{"compound": "HBr adsorbed on the clean NiSi(010) surface, indexed in the Pnma setting with b shortest", "system": "molecular adsorbate, areal density 0.89 nm⁻²", "method": "rev-vdW-DF2", "remark": "the thin slab distorts; the surface is metastable, as it has a lower form; at best metastable, as a reacted form is lower in r2SCAN+rVV10", "shortest bond from adsorbate Br to surface Ni [Å]": 2.70}